Simulation summary

We ran transition-state theory on CCSD(T)//PBE0-D3(BJ) on the gas-phase reaction MoOCl4 + SiH4 → Mo(O)HCl3 + SiH3Cl (remark: not checked against measurements) and found that its log10 of the rate per molecule in s⁻¹ at a co-reactant partial pressure of 100 Pa and 200 °C is -5.3, its log10 of the rate per molecule in s⁻¹ at a co-reactant partial pressure of 100 Pa and 300 °C is -3.8 and its log10 of the rate per molecule in s⁻¹ at a co-reactant partial pressure of 100 Pa and 400 °C is -2.8. We ran ωB97M-V//ωB97X-D3(BJ) on gaseous CoF(NH2) (name: amidofluorocobalt) and found that its Co 3d component of the MO hosting the attached electron after geometry relaxation of the anion is 52 %, its Co 4s component of the MO hosting the attached electron after geometry relaxation of the anion is 43 % and its root-mean-square orbital radius r_rms of the excess electron (relaxed anion) is 1.5 Å. We ran LAK + Boltzmann transport on N-covered hcp Ru(10-10), coverage of one N atom per surface cell (terminated with the top layer 0.78 Å above the second layer, surface cell area 92 Å²) (remark: the same calculation in r2SCAN missed its lab check) and found that its diffuse scattering fraction 1 - p (0 for specular scattering) is 0.728, its one surface's contribution to (ρ − ρ_0)d in a thick film, averaged over all current directions is 4.92 μΩ cm nm, its dρ/d(1/t) per surface in the thick-film limit, J ∥ [1-210] is 6.29 μΩ cm nm, its dρ/d(1/t) per surface in the thick-film limit, J ∥ [0001] is 3.55 μΩ cm nm, its diffuse surface scattering cross section per defect is 25.1 Å² and its ρt (defective) − ρt (clean), scaled to an areal defect density of 1 nm⁻² is 1.70 μΩ cm nm. When the reaction SiCl3OC(CH3)(CHC(CH3)(O))* → acac* + SiCl3* on Si-terminated IrSi(011) (axes b < a < c) (acac: acetylacetonate) is calculated with harmonic transition-state theory on r2SCAN+rVV10//rev-vdW-DF2 (remark: the same calculation in rev-vdW-DF2 missed its lab check on barriers; a lower, chelated state may have been missed), the 200 °C forward rate constant, log10(k/s⁻¹) is -4.6, the 300 °C forward rate constant, log10(k/s⁻¹) is -1.4 and the 400 °C forward rate constant, log10(k/s⁻¹) is 0.8. We ran rev-vdW-DF2//r2SCAN+rVV10 on the etch step *Hf + *OH + HF(g) → *Hf-F + H2O(g) (HF turning OH into H2O) on hydroxylated monoclinic HfO₂(001), with 7.6 bridging OH per nm² (surface area of 1.06 nm² per cell) (remark: not checked against measurements; a better way to the gas may need less; the barrier may be largely the molecule's release from another site) and found that its overall activation energy with desorption included, taken as the largest climb from any state to a later one is 0.56 eV. We ran rev-vdW-DF2//r2SCAN+rVV10 on the reaction [C2H3O2]* + Ru(acac)2(CO)2 → [C2H3O2]Ru(acac)2(CO)* + CO (Ru(acac)2(CO)2 = bis(acetylacetonato)dicarbonylruthenium) at a full inhibitor layer of acetic acid (bound by AcOH + OH* → C2H3O2* + H2O; 3.4 per nm²) on amorphous SiO₂ with 4.1×10¹⁴ OH/cm² (A = 1.45 nm² per cell) (remark: not checked against measurements; an unconfirmed saddle; one patch of a glass that a learned potential made; the slab has a lower form) and found that its transition-state level, with the zero of energy at the separated reactants is 1.44 eV. We ran ωB97M-V//ωB97X-D3(BJ) on gas-phase cleavage of the parent ion SnOF⁺ into the fragment ion SnO⁺ and atomic F (remark: not checked against measurements; a ground state's spin is unsure) and found that its ΔE_diss(0 K) is 2.33 eV. When Mo(CO)6 adsorbed on a full inhibitor layer of hexanethiol (bound by HexSH → C6H13S* + ½ H2; 6.1 per nm²) on bare W(110) (1.48 nm² cell, gas at 10 Pa) is calculated with transition-state theory on r2SCAN+rVV10 (remark: not checked against measurements; with estimated vibrations), the log10 of the equilibrium fractional coverage by the intact molecule at 250 °C, ignoring reactions is -10.6. We ran HSE06 on Sb on Si's site in beta-Si3N4 (P63/m) (net spin 1 μB at charge 0 and 0 μB at charge -1, in a metastable form at charge -1) (remark: one charge is never the lowest (negative U)) and found that its ε(0/1−) − E_v is 3.60 eV and its E_c − ε(0/1−) is 2.17 eV. We ran RPBE//rev-vdW-DF2 on the reaction Ti(cyclo[CCHCHCHCH])* → Ti* + cyclo[CCHCHCHCH]* on Al-terminated γ-TiAl(110) (remark: this method puts whole depositions too far uphill) and found that its ΔE of reaction with adsorbates at infinite separation is 2.14 eV. We ran r2SCAN on an O vacancy near the interface of amorphous HfO2 on amorphous InGa3Zn2O8 (2.0 Å into the amorphous HfO2 from interface 2, at a site bonded to 3 Hf) (remark: one site in one model; shallow levels aren't counted; a lower structure may be missing) and found that its stable charge state across the a-InGa₃Zn₂O₈ band gap is 2 e. We ran rev-vdW-DF2//r2SCAN+rVV10 on the etch step HBr(g) → Br (on 3 Pt) + H (on 1 Pt) (HBr breaking its H-Br bond) on uncovered Pt(111) surface (surface area of 1.07 nm² per cell) (remark: not checked against measurements; its electronic state is in doubt) and found that its reaction energy from the separated reactants to the product is -1.43 eV.